Calculated properties

alpha-quartz silica, fluorine–fluorine complex (FO–FO), charge -1, spin 1/2, about C1 symmetry, nucleus: F with 1 Si at 1.65 Å, part of the defect, 1.65 Å from the atom with the most spin by DD-PBE0 on HSE06 geometries (remark: this charge is never the stable one) => isotropic ¹⁹F hyperfine coupling constant 9.09 MHz, ¹⁹F axial hyperfine parameter (A∥ − a_iso)/2 38.7 MHz, N↑ − N↓ in the atom's Voronoi cell 0.032 electrons
monoclinic hafnium oxide, fluorine–fluorine complex (F_i–F_O), charge +1, spin 1/2, on the O site with 3 Hf at a mean 2.08 Å, about C1 symmetry, nucleus: F with 1 O at 2.13 Å, 3 Hf at 2.22 to 2.47 Å and 1 F at 2.29 Å, part of the defect, 2.13 Å from the atom with the most spin by r2SCAN on HSE06 geometries (remark: a lower, rearranged state exists; in a test radical the isotropic part was over 25% off the all-electron value) => isotropic ¹⁹F hyperfine coupling constant 326 MHz, ¹⁹F axial hyperfine parameter (A∥ − a_iso)/2 158 MHz